Simulation summary

Crystal  Symmetry  Case  Method  Work function [eV]  observed
(105)-oriented tetragonal LaFe2Si2 surface  I4/mmm, No. 139  -  r2SCAN  3.30  -
(221)-oriented triclinic Ca4RuN4 surface  P-1, No. 2  -  r2SCAN  2.68  -
(100)-oriented tetragonal Ti2Ga3 surface  P4/m, No. 83  -  r2SCAN  4.50  -
Pd6CuGa2  P42/mnm  (110) surface  r2SCAN  4.69  -
(111)-oriented cubic V6AuAl surface  Pm-3, No. 200  -  r2SCAN  3.93  -
(211)-oriented cubic V6SiSb surface  Pm-3, No. 200  -  r2SCAN  4.00  -
(31-1)-oriented monoclinic TiTaMo surface  C2/m, No. 12  -  r2SCAN+rVV10  3.81  -
(0001)-oriented hcp hafnium metal surface  P6_3/mmc, No. 194  -  r2SCAN+rVV10  4.56  Hf (P63/mmc): work function 3.65 eV
LiIrIn2  Fm-3m  (110) surface  r2SCAN  4.26  -
epsilon-Ti2N  P42/mnm  (111) surface  PBEsol  4.17  -
(11-24)-oriented hexagonal Ni2Sn surface  P6_3/mmc, No. 194  NSP calculation  r2SCAN+rVV10  4.57  -
(01-18)-oriented rhombohedral Hf2ZrN2 surface  R-3m, No. 166  -  r2SCAN+rVV10  2.86  -
spinel LiTi2O4  Fd-3m  (111) surface  r2SCAN  2.95  -
(131)-oriented monoclinic Ti4Ta2C5 surface  C2/m, No. 12  -  r2SCAN  3.86  -
(100)-oriented tetragonal SrPd2Al9 surface  I4_1/amd, No. 141  -  r2SCAN  3.57  -
(102)-oriented tetragonal Cu2AuAsTe4 surface  I-42m, No. 121  -  r2SCAN+rVV10  5.06  -